{"compound": "F/NH-terminated a-Si3N4 (4.3 F/nm², 4.3 NH/nm²)", "system": "etch step (*N)2(*NH)SiF + H2O(g) → (*N)(*NH)SiF(OH) + *NH (H2O breaking the Si-N back bond (to *N)), site: Si, initial bonds: F 1.59 Å, N 1.69 Å, N 1.80 Å, N 1.84 Å, bond broken: 1.84 Å, cell area: 1.16 nm²", "method": "r2SCAN+rVV10", "remark": "one patch of a glass that a learned potential made; one site of one small amorphous model; the surface is metastable, as it has a lower form", "computed band gap of the thin slab before the reaction step, including surface states [eV]": 4.04, "computed thin-slab energy gap at the reaction saddle point, taking surface states into account [eV]": 4.00}
{"compound": "Si0.5Ge0.5(100)-(2×1), with one H on each dimer atom", "system": "etch step (*Ge)2(*SiH)Ge• + SF6(g) → (*Ge)2(*SiH)GeF + SF5(g) (the dangling bond taking F from SF6), 1.22 nm² cell", "method": "HSE06-D3(BJ)//r2SCAN+rVV10", "remark": "its k-points omit Γ, so the gap may be too wide; one random arrangement of the alloy", "computed band gap of the thin slab before the reaction step, including surface states [eV]": 1.24, "slab valence band maximum (VBM) including surface states, relative to vacuum, before reaction [eV]": -5.15, "vacuum-referenced lowest unoccupied eigenvalue of the slab prior to the step [eV]": -3.92, "computed thin-slab energy gap at the reaction saddle point, taking surface states into account [eV]": 1.00, "computed electronic gap of the thin product slab (surface states included, no gas-phase products present) [eV]": 2.04, "slab HOMO energy vs. vacuum after reaction, with any gas-phase product removed [eV]": -5.60}
{"compound": "AlN (10-10) facet with one Al–NH2 bond per top Al and one N–H bond per top N", "system": "reaction N-AlH2(NEtMe2)* + NH3 → N-AlH(NH2)(NEtMe2)* + H2 (co-reactant's ligand exchange; following N-H* + AlH3(NEtMe2) → N-AlH2(NEtMe2)* + H2; the grafted Al is bonded to one N and two NH2 of the surface), computational cell spanning 0.93 nm^2", "method": "HSE06-D3(BJ)//r2SCAN+rVV10", "remark": "a ligand had already left the adsorbed group, unlike in the equation; the reference surface relaxed to a lower form; the starting fragment isn't quite the equation's", "computed thin-slab band gap including surface states before the reaction [eV]": 4.85, "highest occupied orbital energy E_HOMO of the unreacted slab (vacuum level at zero) [eV]": -5.92, "lowest unoccupied eigenvalue of the slab prior to the step (E_vac = 0) [eV]": -1.07, "computed final-state band gap Eg of the thin slab (with surface states, without any gas-phase product) [eV]": 4.83, "slab HOMO energy vs. vacuum after reaction (any gas-phase product removed) [eV]": -5.68, "slab LUMO energy relative to vacuum after the reaction step (any gaseous product removed) [eV]": -0.85}
{"compound": "α-cristobalite SiO2(101) with 4.9 single silanols per nm²", "system": "reaction Sn-O-H* + InMe3 → Sn-O-InMe2* + CH4 (next cycle's ligand exchange; following O-H* + SnCl4 → O-SnCl3* + HCl and then O-SnCl3* + H2O → O-SnCl2(OH)* + HCl and then O-SnCl2(OH)* + H2O → O-SnCl(OH)2* + HCl and then O-SnCl(OH)2* + H2O → O-Sn(OH)3* + HCl; the grafted Sn is bonded to one O and one OH of the surface), 1.63 nm² cell", "method": "HSE06-D3(BJ)//r2SCAN+rVV10", "remark": "the starting surface has a lower form", "computed thin-slab band gap including surface states before the reaction [eV]": 6.18, "highest occupied orbital energy E_HOMO of the unreacted slab (vacuum level at zero) [eV]": -8.82, "lowest unoccupied eigenvalue of the slab prior to the step (E_vac = 0) [eV]": -2.64}
{"compound": "monoclinic HfO2(-111) bearing 2.3 terminal OH and 2.3 bridging OH per nm² (hydroxylated)", "system": "reaction O-H* + TaF5 → O-TaF4* + HF (first ligand exchange), computational cell spanning 1.31 nm^2", "method": "HSE06-D3(BJ)//r2SCAN+rVV10", "computed thin-slab band gap including surface states before the reaction [eV]": 5.93, "highest occupied orbital energy E_HOMO of the unreacted slab (vacuum level at zero) [eV]": -7.76, "lowest unoccupied eigenvalue of the slab prior to the step (E_vac = 0) [eV]": -1.83, "computed final-state band gap Eg of the thin slab (with surface states, without any gas-phase product) [eV]": 5.74, "slab HOMO energy vs. vacuum after reaction (any gas-phase product removed) [eV]": -8.36, "slab LUMO energy relative to vacuum after the reaction step (any gaseous product removed) [eV]": -2.62}
{"compound": "bare Si(100), with buckled dimers (p(2×2))", "system": "reaction Si(OEt)4 → Si(OEt)3* + OEt* (dissociative adsorption), 1.18 nm² cell", "method": "HSE06-D3(BJ)//r2SCAN+rVV10", "remark": "its k-points omit Γ, so the gap may be too wide", "computed thin-slab band gap including surface states before the reaction [eV]": 0.80, "highest occupied orbital energy E_HOMO of the unreacted slab (vacuum level at zero) [eV]": -5.50, "lowest unoccupied eigenvalue of the slab prior to the step (E_vac = 0) [eV]": -4.70, "computed E_LUMO − E_HOMO of the thin slab in the TS configuration (surface states counted) [eV]": 1.00, "computed HOMO–LUMO gap of the thin slab with adsorbed reaction products (including surface states) [eV]": 1.01}
{"compound": "hydroxylated α-Al2O3(0001) (5.1 terminal OH nm⁻², 5.1 bridging OH nm⁻²)", "system": "reaction O-H* + ZnEt2 → O-ZnEt* + C2H6 (first ligand exchange), computational cell spanning 1.37 nm^2", "method": "HSE06-D3(BJ)//r2SCAN+rVV10", "computed thin-slab band gap including surface states before the reaction [eV]": 6.73, "highest occupied orbital energy E_HOMO of the unreacted slab (vacuum level at zero) [eV]": -8.36, "lowest unoccupied eigenvalue of the slab prior to the step (E_vac = 0) [eV]": -1.63, "computed E_LUMO − E_HOMO of the thin slab in the TS configuration (surface states counted) [eV]": 5.59, "computed final-state band gap Eg of the thin slab (with surface states, without any gas-phase product) [eV]": 5.16, "slab HOMO energy vs. vacuum after reaction (any gas-phase product removed) [eV]": -6.81}
{"compound": "H/Ge(100)-(2×1) with H-Ge-Ge-H dimers", "system": "etch step (*Ge)GeF3 + HF(g) + NH3(g) → *GeH + GeF4(g) + NH3(g) (HF breaking the last Ge-Ge back bond, with NH3 as the proton's relay; once the site has reacted with 2 HF), lateral cell size: 1.28 nm²", "method": "r2SCAN+rVV10", "remark": "its k-points omit Γ, so the gap may be too wide", "computed band gap of the thin slab before the reaction step, including surface states [eV]": 1.48}
{"compound": "fluorinated monoclinic ZrO2(-111), with 18.0 F per nm²", "system": "etch step HBr(g) → Br (on 1 Zr) + H (on 1 O), with the surface's Zr-F and Zr-F formed, and O-Zr and Zr-F parted (HBr splitting its H-Br bond, starting over Zr and O), lateral cell size: 1.33 nm²", "method": "HSE06-D3(BJ)//r2SCAN+rVV10", "remark": "the saddle covers only a later part of the step; the surface is metastable, as it has a lower form", "computed thin-slab energy gap at the reaction saddle point, taking surface states into account [eV]": 4.37}